Calculated properties

ωB97M-V/C-PCM//B3LYP-D4 run on HF-mediated Si–Ge bond scission in the SiGe model cluster Si(GeH₃)(OH)F-GeH₃ in water, with 3 extra explicit water molecules and 1 M etchant, via an associative route (remark: this method missed its lab check; in ωB97M-V/SMD it lies below a neighboring minimum, so is no barrier from that side) finished: relative free energy of TS3 (2 H transfers, 25 °C, isolated reactants = 0) = 48.1 kJ/mol
r2SCAN-D4/SMD//B3LYP-D4 run on aqueous cleavage of the Si-Si bond of SiF-Si at a corner of a ten-atom cage cut from silicon and capped with H, as on a (111) face (a cluster model of silicon) by acid hydrolysis with H3O⁺, with 3 extra explicit water molecules and 1 M etchant, via an associative route (remark: this method missed its lab check; in ωB97M-V/SMD it lies below a neighboring minimum, so is no barrier from that side; probably too high, as the hydronium must stay beside the bond) finished: relative free energy of TS3 (2 H transfers, 25 °C, isolated reactants = 0) = 149.7 kJ/mol
LC-ωPBE-D3(BJ)/SMD//B3LYP-D4 run on the aqueous cleavage of the Si-Ge bond of SiH2(GeH3)-GeH3 (a cluster model of SiGe) by F⁻ with NH4⁺, 3 further explicit waters, etchant at 1 mol/L, its parts already together, associative path (remark: this method missed its lab check; no saddle was found, so a constrained structure stands in for it) finished: ΔG(isolated reactants → TS3) at 25 °C with the Si-O bond forming in TS3 = 97.1 kJ/mol
LC-ωPBE-D3(BJ)/SMD//B3LYP-D4 run on the aqueous cleavage of the Si-N bond of Si(NH2)2(OH)-NHSiH3 (a cluster model of silicon nitride) by HF2⁻, no further explicit waters, etchant at 1 mol/L, associative path (remark: this method missed its lab check; in ωB97M-V/SMD it lies below a neighboring minimum, so is no barrier from that side; with so few waters the separated reactants lie too high, so the etchant seems too reactive) finished: Gibbs free energy of TS3 (Si-N bond cleavage) relative to the separated reactants at 25 °C = 24.4 kJ/mol